Calculated properties

La4P2TeSe [P2/m, #10] / r2SCAN+rVV10 / shortest La–P bond length 2.95 Å / shortest La–Se bond length 3.16 Å / shortest La–Te bond length 3.21 Å
Y2Au3In5 [Cmc21] / r²SCAN / shortest Au–In bond length 2.74 Å / shortest Y–Au bond length 2.98 Å / shortest Y–In bond length 3.24 Å
Rb3Ag2CeBr9 [C2/m] / r2SCAN+rVV10 / shortest Ag–Br bond length 2.69 Å / shortest Ce–Br bond length 2.79 Å / shortest Rb–Br bond length 3.40 Å
Hf2Pd3Zn2 [C2/m] / r²SCAN / shortest Pd–Zn bond length 2.53 Å / shortest Hf–Pd bond length 2.70 Å
NiF4 [C2/m] / r2SCAN+U+rVV10 / shortest F–F distance 1.40 Å / shortest Ni–F bond length 2.01 Å
Mg2MnReN4 [I-42m, #121] / r²SCAN / shortest Re–N bond length 1.86 Å / shortest Mg–N bond length 2.08 Å / shortest Mn–N bond length 2.09 Å
Rb3I2Cl [P-3m1] / r2SCAN+rVV10 / shortest Rb–Cl bond length 3.34 Å / shortest Rb–I bond length 3.62 Å
Ta5GaAlSn [Fmmm, #69] / r²SCAN / shortest Ta–Ta distance 2.54 Å / shortest Al–Al distance 2.58 Å / shortest Ta–Ga bond length 2.67 Å / shortest Ta–Sn bond length 2.83 Å
GdYO3 [Pnma] / r²SCAN / shortest Y–O bond length 2.22 Å / shortest Gd–O bond length 2.25 Å
C7H12Li2O11S [P-1, #2] / r2SCAN+rVV10 / shortest H–O bond length 0.97 Å / shortest H–C bond length 1.08 Å / shortest C–O bond length 1.26 Å / shortest C–C distance 1.39 Å / shortest O–S bond length 1.46 Å / shortest Li–O bond length 1.88 Å
Ba3Ga2As4 [C2/m, #12] / r2SCAN+rVV10 / shortest Ga–As bond length 2.40 Å / shortest Ba–As bond length 3.18 Å
Co2NiAl3 [P4/mmm, #123] / r²SCAN / shortest Co–Al bond length 2.45 Å / shortest Ni–Al bond length 2.48 Å
PtAgB [R-3m] / r²SCAN / shortest B–B distance 2.06 Å / shortest Pt–B bond length 2.11 Å / shortest Pt–Ag bond length 2.87 Å
NaAgV2O4F4 [P2/c, #13] / r²SCAN / shortest V–O bond length 1.61 Å / shortest V–F bond length 1.84 Å / shortest Na–F bond length 2.22 Å / shortest Ag–O bond length 2.31 Å
HfPdAuGa [F-43m, #216] / r²SCAN / shortest Hf–Au bond length 2.80 Å / shortest Hf–Pd bond length 2.80 Å / shortest Pd–Ga bond length 2.80 Å
Ca2YPt [P4mm, #99] / r²SCAN / shortest Y–Pt bond length 2.91 Å / shortest Ca–Pt bond length 3.14 Å / shortest Ca–Ca distance 3.58 Å
RbTaH2Cl8 [P-1, #2] / r2SCAN+rVV10 / shortest H–Cl bond length 1.31 Å / shortest Ta–Cl bond length 2.35 Å / shortest Rb–Cl bond length 3.30 Å
Cu14AuAs [Amm2, #38] / r²SCAN / shortest Cu–Cu distance 2.49 Å / shortest Cu–As bond length 2.57 Å / shortest Cu–Au bond length 2.57 Å
Nd3Co11B4 [P6/mmm] / r²SCAN / shortest Co–B bond length 2.06 Å / shortest Co–Co distance 2.45 Å / shortest Nd–Co bond length 2.91 Å
Rb3La3UTe8 [R-3m, #166] / r2SCAN+rVV10 / shortest U–Te bond length 3.10 Å / shortest La–Te bond length 3.23 Å / shortest Rb–Te bond length 3.64 Å
Nb3Zn [Pm-3m, #221] / r²SCAN / shortest Nb–Nb distance 2.89 Å / shortest Nb–Zn bond length 2.89 Å
Nb2CTeS [P3m1, #156] / r2SCAN+rVV10 / shortest Nb–C bond length 2.22 Å / shortest Nb–S bond length 2.50 Å / shortest Nb–Te bond length 2.85 Å
Cs2NpBr2Cl4 [I4/mmm, #139] / r2SCAN+rVV10 / shortest Np–Cl bond length 2.60 Å / shortest Np–Br bond length 2.76 Å / shortest Cs–Cl bond length 3.77 Å
C12H12N2 [P-1, #2] / r2SCAN+rVV10 / shortest H–N bond length 1.03 Å / shortest C–H bond length 1.08 Å / shortest C–N bond length 1.33 Å / shortest C–C distance 1.38 Å
SrAgGa2Ge [Imm2, #44] / r²SCAN / shortest Ga–Ge bond length 2.52 Å / shortest Ag–Ga bond length 2.62 Å / shortest Ga–Ga distance 2.64 Å / shortest Sr–Ge bond length 3.34 Å
C26H22Cu3N8O10 [P-1, #2] / r2SCAN+rVV10 / shortest O–H bond length 0.97 Å / shortest C–H bond length 1.08 Å / shortest C–O bond length 1.24 Å / shortest C–N bond length 1.33 Å / shortest C–C distance 1.38 Å / shortest Cu–N bond length 1.92 Å
Ni(NH3)2C2O4 [C2/c, #15] / r2SCAN+U+rVV10 / shortest N–H bond length 1.02 Å / shortest C–O bond length 1.25 Å / shortest Ni–N bond length 2.06 Å
Sc2CSe [R-3m, #166] / r²SCAN / shortest Sc–C bond length 2.36 Å / shortest Sc–Se bond length 2.75 Å
Nb3VB7 [Cmcm] / r²SCAN / shortest B–B distance 1.70 Å / shortest V–B bond length 2.18 Å / shortest Nb–B bond length 2.38 Å
C18H16N2O2 [P-1] / r2SCAN+rVV10 / shortest H–O bond length 1.00 Å / shortest C–H bond length 1.08 Å / shortest C–N bond length 1.33 Å / shortest C–O bond length 1.35 Å
Ba2Au4Zn3Bi [P-4m2, #115] / r²SCAN / shortest Au–Zn bond length 2.57 Å / shortest Au–Bi bond length 2.89 Å / shortest Ba–Au bond length 3.49 Å
Ce4PAt5 [C2/m] / r2SCAN+rVV10 / shortest Ce–P bond length 2.80 Å / shortest Ce–At bond length 3.30 Å